Computed values

Task: estimate the rVV10 result for trigonal Ge₂V₂Te₅ (P3̄m1) (ordered P3̄m1 structure with 0% unlike-atom pairs) (remark: doubtful).
Answer: density of states within about 0.4 eV of the Fermi level 0.756 states/eV per atom and spin polarisation near the Fermi level 63.42 %

Q: What does r²SCAN give for L12 LaTl3 (Pm-3m)?
A: The volume is 29 Å³ per atom.

Task: estimate the PBEsol result for Zr₂InC MAX phase (-3% biaxial strain parallel to (0001)).
Answer: density of states within about 0.2 eV of the Fermi level 0.318 states/eV per atom, energy relative to the unstrained cell 33.15 meV/atom and mean in-plane stress, positive in tension -9.915 GPa

Task: estimate the PBE+D3(BJ) result for Cd2SnZnO4 (Pmm2) (-0.5% uniaxial strain along [001]).
Answer: lattice constant a 3.567 Å, lattice constant b 7.451 Å, lattice constant c 4.688 Å, density 6.303 g/cm³, mean distance to the nearest neighbour 2.068 Å and shortest distance from Cd to its first shell of neighbours 2.158 Å